Q: What does r2SCAN give for NaAgIrF6 (P-31c)?
A: The field gradient Vzz (F) is 17.8 ×10²¹ V/m² and the field gradient's asymmetry (F) is 0.23.